crystal & space group & system & lab value & method & remark & result \\
\hline
cubic Fe₇InN₂ (iron indium nitride) & No. 225 & - & - & BEEF-vdW & - & DOS within ~0.4 eV of EF 1.028 states/eV per atom; spin polarisation in the vicinity of the Fermi level -62.94 %; maximum site-projected spin moment 3.002 Bohr magnetons \\
tetragonal Cs₃CdCl₅ (cesium cadmium chloride) & No. 140 & Li atom occupying a Cd lattice site, 1 in 4 & - & PBEsol & - & total magnetization of the cell 1 Bohr magnetons; maximum site-projected spin moment 0.140 Bohr magnetons \\
monoclinic intermetallic CaY₂Rh₉ & No. 12 & - & - & HSE06 & - & DOS within ~0.4 eV of EF 0.632 states/eV per atom \\
HfZrTaS6 & Cm & - & - & r2SCAN+D3(BJ) & - & ΔHf -1.64 eV atom⁻¹ \\
tetragonal intermetallic Ti₂TaNi & No. 123 & - & - & PBEsol & doubtful: it relaxed to a cell whose proportions differ from the given one's by over 8% & DOS within ~0.2 eV of EF 0.950 states/eV per atom; mean Fermi velocity ⟨vF⟩ 3.066 10⁵ m/s; Hill-averaged shear modulus GH 35.47 GPa; Hill Young's modulus EH 99.18 GPa; elastic stiffness coefficient c11 244.5 GPa; elastic stiffness coefficient c12 108.0 GPa \\
orthorhombic TiIrO₄ (titanium iridium oxide) & No. 31 & neutral missing O atom (next to 2 Ir and 1 Ti), 48-atom cell, from the pure elements & - & PBEsol & - & formation energy E_f 3.48 eV \\
orthorhombic intermetallic BaIn₂Ga(010) & No. 38 & 12.6 Å film & - & r2SCAN & - & average nearest-neighbor distance 3.063 Å; film thickness t from the outermost nuclear positions 10.85 Å; shortest interatomic distance 2.618 Å \\
monoclinic Ca₂PbBr₆ (calcium lead bromide) & No. 12 & atomically thin sheet, 1 layer & - & r2SCAN+D3(BJ) & - & electron affinity χ 3.22 eV \\
Bi3TeSe3 & P21/m & (010) surface, 10.1 Å film & - & HSE06 & - & electron work function 4.10 eV \\
rhombohedral Ta₂RuCoSi₂ (tantalum ruthenium cobalt silicide) & No. 166 & (112̄0)-oriented surface, 5.9 Å film & - & r2SCAN+rVV10 & - & γ_surf 2.38 J/m² \\
orthorhombic ordered YSc₂.₅Ga₀.₅N₄ & No. 21 & neutral native N interstitial, 32-atom cell & - & HISS & doubtful: the result may have an error that comes from the set-up or the analysis & maximum site-projected spin moment 0.270 Bohr magnetons \\
monoclinic intermetallic MnFe₄CoNi₂ & No. 10 & - & - & PBEsol+DMFT & - & maximum long-time d-shell magnetic moment in the paramagnetic phase 1.675 Bohr magnetons; maximum equal-time d-shell moment 2.414 Bohr magnetons \\
Ba2AgAuAs2 & P-6m2 & (11-20) surface, 9.1 Å film & - & LDA & - & valence band maximum below the vacuum level 3.67 eV \\
MoTe2 & P-6m2 & sheet, 4 layers & MoTe2 (P63/mmc): ionisation energy = 4.9 eV ((0001) face, photoemission) & r2SCAN+rVV10 & - & valence band maximum below the vacuum level 5.02 eV \\
B11 AuTi & - & Li atom occupying a Ti lattice site, 1 in 16 & - & r2SCAN+SOC & doubtful: it includes the strain energy of another functional's geometry & energy of substitution 1.35 eV \\
trigonal intermetallic Mg₆PtAg₂(101̄1) & No. 164 & 11.0 Å film & - & PBEsol & - & γ_surf 0.94 J/m² \\